Simulation summary

Q: What does DFT-PBEsol give for the Al6Cu7(10-11) surface in R-3m (film 4.1 angstroms in thickness)?
A: The E_surf is 1.49 J m-2.